Computed values

With the study of adsorption in HSE06 (starting from r2SCAN+rVV10's structures), we obtain for Ba8As5Cl(100) (No. 82) a HSE06 adsorption energy of CO of -0.54 eV.